Within r2SCAN+rVV10 with HSE06 band edges + a hydrogenic model with r2SCAN's band mass, the point defect Gd_Mg in ordered Mg0.5Zn0.5Se (space group P-4m2) (chemically ordered alloy) (remark: the host's gap may be too narrow; this method missed its lab check; 4f levels left out) is found to have a transition level above valence band (+1/0) of 2.90 eV and a transition level below conduction band (+1/0) of 0.04 eV.
Within HSE06 on r2SCAN geometries, an added Ir atom in a-MgAl2O4 (ground-state site in each structural model, averaged over models) (remark: not checked against measurements; a learned potential made the glass) is found to have a transition level above valence band (+3/+2) of 1.91 eV, a transition level above valence band (+2/+1) of 1.97 eV and a transition level above valence band (+1/-1) of 3.51 eV.
Within HSE06, the V_N-Ge_Al complex in wurtzite AlN (overall spin moment 0 μB when the defect charge is 0, 1 μB when it is -1, metastable arrangement when it is 0) (remark: one charge is never the lowest (negative U)) is found to have a transition level above valence band (0/-1) of 4.72 eV and a transition level below conduction band (0/-1) of 0.88 eV.
Within DD-r2SCAN, the point defect C_i in diamond (C) (overall spin moment 1 μB when the defect charge is -1, 0 μB when it is -2, metastable arrangement when it is -2) (remark: one charge would lose its carrier to a band) is found to have a transition level above valence band (-1/-2) of 5.62 eV and a transition level below conduction band (-1/-2) of -0.04 eV.
K on Hf's site in HfSiO4 (space group I41/amd) was studied in HSE06 (remark: the host's gap may be too narrow), where its transition level above valence band (-1/-2) equals 1.32 eV, its transition level below conduction band (-1/-2) equals 5.92 eV, its transition level above valence band (-2/-3) equals 1.58 eV and its transition level below conduction band (-2/-3) equals 5.67 eV.
Within HISS, the V_Ga-Zn_Ga complex in Ga1 In1 O4 Zn1 (space group P2/m) (no cation disorder, net spin moment 0 μB in charge state -2 and 1 μB in charge state -3, charge state -2 being a metastable configuration) (remark: one charge is never the lowest (negative U); may be a broken-symmetry spin state; the pair isn't bound at some charges; this method missed its lab check) is found to have a transition level above valence band (-2/-3) of 2.09 eV and a transition level below conduction band (-2/-3) of 1.96 eV.
Within r2SCAN with HSE06 band edges, the point defect Pd_Li in ferroelectric LiTaO3 (remark: less sure for a partly filled d or f shell; a charge may not be stable; the host's gap is unsure) is found to have a transition level above valence band (+3/+2) of 2.42 eV, a transition level below conduction band (+3/+2) of 3.02 eV, a transition level above valence band (+2/+1) of 2.48 eV, a transition level below conduction band (+2/+1) of 2.96 eV, a transition level above valence band (+1/0) of 3.54 eV and a transition level below conduction band (+1/0) of 1.89 eV.
Within r2SCAN, the H_i-Ti_Si complex in 4H-SiC (space group P63mc) (at the k site of Si, total magnetic moment 0 μ_B for q = +1 and 1 μ_B for q = 0) (remark: one charge is never the lowest (negative U); this method missed its lab check) is found to have a transition level above valence band (+1/0) of 1.84 eV and a transition level below conduction band (+1/0) of 0.76 eV.
Re on Al's site in InAlP2 (space group P-4m2) was studied in G₀W₀@r2SCAN + r2SCAN relaxation energies (remark: spin-orbit coupling matters here, and is left out; less sure for a partly filled d or f shell; not converged with the cell's size; not checked against measurements), where its transition level above valence band (+1/0) equals 0.90 eV and its transition level above valence band (0/-1) equals 1.92 eV.
Within DD-r2SCAN, the point defect Co_Ga in monoclinic Ga2O3 (at the Ga site with 6 O neighbors (average distance 2.00 Å), spin moment 2 μB in the 0 charge state and 3 μB in the -1 charge state, with the 0 charge state in a metastable structure) (remark: a lower electronic state was found) is found to have a transition level above valence band (0/-1) of 2.52 eV and a transition level below conduction band (0/-1) of 3.02 eV.
Within r2SCAN, the W_Hf-C_O complex in ordered Hf0.5Zr0.5O2 (space group Pc) (ordered phase of the alloy, minimum-energy defect configuration at each q) (remark: its two charges lie on unlike sites or axes; not checked against measurements) is found to have a transition level above valence band (-1/-2) of 4.03 eV, a pressure coefficient of the transition level's height above the valence band (-1/-2) of 21 meV/GPa and a pressure coefficient of the transition level's depth below the conduction band (-1/-2) of -8 meV/GPa.
Mg on Si's site next to Si on N's site in beta-Si3N4 (space group P63/m) (on the N site with 3 Si neighbours at a mean 1.74 Å, net spin 0 μB at charge -1 and 1 μB at charge -2, in a metastable form at charge -1) was studied in DD-r2SCAN, where its transition level above valence band (-1/-2) equals 4.29 eV and its transition level below conduction band (-1/-2) equals 2.66 eV.
Within DD-r2SCAN, Cu on Ti's site in tetragonal SrTiO3 (space group I4/mcm) (net spin 2 μB at charge -1 and 1 μB at charge -2) (remark: depends on the cell's size; may include a distortion of the host itself) is found to have a transition level above valence band (-1/-2) of 1.62 eV and a transition level below conduction band (-1/-2) of 2.13 eV.
The point defect Ru_i in 1T-HfS2 (space group P-3m1) was studied in HSE06 (remark: a lower state may be missing; less sure for a partly filled d or f shell; this method missed its lab check), where its transition level above valence band (+2/0) equals 1.62 eV and its transition level below conduction band (+2/0) equals 0.24 eV.
Within r2SCAN, the Zn_Si-C_Si complex in diamond cubic Si (space group Fd-3m) (lowest-energy configuration for each charge state) (remark: the spin is unsure) is found to have a transition level above valence band (0/-1) of 0.17 eV, a pressure coefficient of the transition level's height above the valence band (0/-1) of -6 meV/GPa and a pressure coefficient of the transition level's depth below the conduction band (0/-1) of -12 meV/GPa.
Within HSE06, P on W's site in free-standing monolayer 2H-WS2 (remark: such values missed their lab check) is found to have a transition level above valence band (+1/0) of 0.22 eV, a transition level below conduction band (+1/0) of 2.14 eV, a transition level relative to the vacuum level (+1/0) of -5.89 eV, a transition level above valence band (0/-1) of 1.19 eV, a transition level below conduction band (0/-1) of 1.17 eV and a transition level relative to the vacuum level (0/-1) of -4.92 eV.
W on Hf's site next to interstitial H in monoclinic HfO2 (space group P21/c) (net spin 1 μB at charge +2 and 2 μB at charge +1, in a metastable form at charge +1) was studied in DD-r2SCAN (remark: the pair isn't bound at some charges), where its transition level above valence band (+2/+1) equals 3.58 eV and its transition level below conduction band (+2/+1) equals 3.00 eV.
The H_i-Sc_Ga complex in hexagonal GaN (lowest-energy configuration for each charge state) was studied in r2SCAN (remark: not checked against measurements), where its transition level above valence band (+1/-1) equals 2.16 eV, its pressure coefficient of the transition level's height above the valence band (+1/-1) equals 0 meV/GPa and its pressure coefficient of the transition level's depth below the conduction band (+1/-1) equals 35 meV/GPa.
an added Ir atom in a-TiSi2O6 (ground-state site in each structural model, averaged over models) was studied in HSE06 on r2SCAN geometries (remark: not checked against measurements; a learned potential made the glass), where its transition level above valence band (+3/+2) equals 1.59 eV, its transition level above valence band (+2/+1) equals 2.26 eV, its transition level above valence band (+1/0) equals 3.16 eV and its transition level above valence band (0/-1) equals 3.87 eV.
Within HISS, Bi on Ga's site in zinc-blende GaAs (space group F-43m) (net spin 1 μB at charge +1 and 0 μB at charge 0) (remark: this method missed its lab check) is found to have a transition level above valence band (+1/0) of 0.97 eV and a transition level below conduction band (+1/0) of 0.74 eV.
an extra Ti atom in amorphous Si2N2O (mean over cells' lowest sites) was studied in r2SCAN (remark: not checked against measurements; a learned potential made the glass; the guest binds to a flaw of the glass in some cells), where its transition level above valence band (+2/+1) equals 0.82 eV and its transition level above valence band (+1/0) equals 2.23 eV.
Sn on Mo's site beside an adatom of H in free-standing monolayer 2H-MoS2 was studied in dielectric-dependent range-separated hybrid r2SCAN (remark: such values missed their lab check), where its transition level above valence band (+1/0) equals 0.71 eV, its transition level below conduction band (+1/0) equals 2.05 eV, its transition level relative to the vacuum level (+1/0) equals -5.95 eV, its transition level above valence band (0/-1) equals 1.50 eV, its transition level below conduction band (0/-1) equals 1.25 eV and its transition level relative to the vacuum level (0/-1) equals -5.16 eV.
Within r2SCAN+rVV10 + spin-orbit coupling, free-standing hexagonal BN monolayer with one B atom replaced by Co (remark: such values missed their lab check) is found to have a transition level above valence band (+1/0) of -0.41 eV, a transition level relative to the vacuum level (+1/0) of -6.45 eV, a transition level above valence band (0/-1) of 3.22 eV and a transition level relative to the vacuum level (0/-1) of -2.83 eV.
The point defect Nb_Mg in MgAl2O4 spinel was studied in r2SCAN with HSE06 band edges (remark: less sure for a partly filled d or f shell; the host's gap may be too narrow), where its transition level above valence band (+2/+1) equals 3.89 eV, its transition level below conduction band (+2/+1) equals 3.29 eV, its transition level above valence band (+1/0) equals 6.18 eV and its transition level below conduction band (+1/0) equals 1.01 eV.
Within PBEsol on r2SCAN geometries, Y interstitial in a-SiOCN with 11% H (ground-state site in each structural model, averaged over models) (remark: not checked against measurements; the glass is a bond-switching model; charge or spin leaves the guest in some cells) is found to have a transition level above valence band (+1/0) of 3.25 eV.
The point defect Mo_Ga in ordered Ga0.25Al0.75P (space group P-43m) (chemically ordered alloy) was studied in r2SCAN with HSE06 band edges (remark: less sure for a partly filled d or f shell), where its transition level above valence band (+1/0) equals 1.47 eV, its transition level below conduction band (+1/0) equals 0.84 eV, its transition level above valence band (0/-1) equals 2.10 eV and its transition level below conduction band (0/-1) equals 0.20 eV.
The point defect P_i in ordered AlSb0.125As0.875 (space group F-43m) (chemically ordered alloy) was studied in r2SCAN with HSE06 band edges (remark: a lower state may be missing; the guest may have taken a host atom's site; a charge may not be stable; an unsure finite-size correction; may be too deep), where its transition level above valence band (+3/+1) equals 0.10 eV and its transition level below conduction band (+3/+1) equals 1.56 eV.
Within r2SCAN, the N_O-La_Zr complex in O4 Si1 Zr1 (space group I41/amd) (lowest-energy configuration for each charge state) (remark: the spin is unsure; the pair may not be bound; not checked against measurements) is found to have a transition level above valence band (0/-1) of 1.29 eV, a pressure coefficient of the transition level's height above the valence band (0/-1) of 0 meV/GPa and a pressure coefficient of the transition level's depth below the conduction band (0/-1) of 28 meV/GPa.
The point defect Ru_i in rhombohedral BaTiO3 was studied in DD-RSH-CAM (remark: a lower state may be missing; less sure for a partly filled d or f shell; this method missed its lab check), where its transition level above valence band (+4/+3) equals 1.55 eV, its transition level below conduction band (+4/+3) equals 3.64 eV, its transition level above valence band (+3/+2) equals 2.70 eV, its transition level below conduction band (+3/+2) equals 2.49 eV, its transition level above valence band (+2/+1) equals 3.12 eV and its transition level below conduction band (+2/+1) equals 2.07 eV.
The point defect Zr_i in monoclinic ZrO2 (space group P21/c) (total magnetization (μB): 0 for q = +4, 1 for q = +3) was studied in r2SCAN (remark: this method missed its lab check), where its transition level above valence band (+4/+3) equals 2.19 eV and its transition level below conduction band (+4/+3) equals 1.96 eV.
Within r2SCAN, the H_i-S_O complex in α-quartz SiO2 (lowest-energy configuration for each charge state) (remark: not checked against measurements) is found to have a transition level above valence band (+1/-1) of 4.12 eV, a pressure coefficient of the transition level's height above the valence band (+1/-1) of 56 meV/GPa and a pressure coefficient of the transition level's depth below the conduction band (+1/-1) of 37 meV/GPa.
Within HSE06 + a hydrogenic model with r2SCAN's band mass, the point defect K_i in rock-salt PbSe (space group Fm-3m) (remark: a lower state may be missing; the guest may have taken a host atom's site; spin-orbit coupling matters here, and is left out; this method missed its lab check) is found to have a transition level above valence band (+1/0) of 0.72 eV and a transition level below conduction band (+1/0) of 0.00 eV.